First-principles data

Compound, Symmetry, Case, Theory, Volume [Å³/atom]
MgLiCuSnS₄, I-4, +1% equibiaxial strain in (001), HSE06, 21.6